According to one-shot HSE06 on r2SCAN+rVV10 orbitals and geometries, an m-Hf0.5Zr0.5O2 (-111) slab in vacuum (P21/c, 6 cation layers) (Hf and Zr in alternate planes, bare, doped with 1 Si for Hf per 44 Å² cell, dopants in the outermost cation layer) (remark: the same calculation in r2SCAN+rVV10 missed its lab check) has an E_seg (vs. middle of the slab, negative = favorable) of -1.178 eV per Si.